Computed values

L12 MnPd3 (Pm-3m) / r2SCAN meta-GGA / ΔHf: -0.36 eV atom⁻¹
orthorhombic Gd-Ni-Al compound Gd2Ni2Al(112) surface (Immm), slab: large / RPBE / H adsorption energy (RPBE): -0.57 eV / energy of adsorption of CO (GGA-RPBE): -1.516 eV / RPBE adsorption energy of H relative to that of CO: 0.95 eV
tetragonal Hf2Si (dihafnium silicide) (I4/mcm), (211) surface / BEEF-vdW, on RPBE's structures / E_ads(H) from BEEF-vdW: -0.92 eV
hexagonal Zr-Re compound Zr4Re3(10-13) surface (P6/mmm) / r2SCAN meta-GGA / surface energy: 2.29 J/m^2
rhombohedral W-Be compound WBe3 (R-3m) / r2SCAN meta-GGA / shear elastic modulus: 180 GPa / tensile modulus: 415 GPa
tetragonal CeScSb (cerium scandium antimonide) (I4/mmm) / r2SCAN+rVV10 / volume: 27.9 A^3/atom
monoclinic Ti9In3O2 (titanium indium oxide) (C2/m) / r2SCAN meta-GGA / total magnetic moment per atom: 0.00 μB per atom
Cu3ZnV4O14 (P1) / r2SCAN+U / ΔHf: -1.88 eV atom⁻¹
BaCuScTe3 (Cmcm) / r2SCAN+rVV10 / ΔHf: -1.36 eV atom⁻¹
monoclinic Pd2SnAs (palladium tin arsenide) (P2_1/c), (210) surface / r2SCAN meta-GGA (remark: on (210), next to Pd) / energy barrier for dissociating gaseous H2 on the surface (r²SCAN): 0.74 eV / r2SCAN energy of H2 fragments coadsorbed on neighboring sites: 0.33 eV / energy of the H2 dissociation transition state with the r2SCAN functional: 0.74 eV
Nb5V2 (I4/mmm), (102) surface / r2SCAN meta-GGA / surface energy: 2.39 J/m^2
CaSnSe2 (I41/amd), neutral Se vacancy / r2SCAN+rVV10 / M_tot(with vacancy) − M_tot(pristine): 0.00 μ_B